Calculated properties

disodium cyanamide(010) surface (C2/m, #12), thickness t = 4.9 Å; HISS; ionisation energy 5.41 eV
BeZnS2(100) surface (Pna2_1, #33), thickness t = 15.5 Å; hybrid DFT (HSE06); ionisation energy 6.87 eV
Sc2STe2 (Cm), sheet, 1 layer; r2SCAN+D3(BJ) (remark: doubtful); ionisation energy 5.30 eV
In5PAs2Sb2(100) surface (Imm2, #44), thickness t = 8.8 Å; DFT-PBEsol; ionisation energy 4.83 eV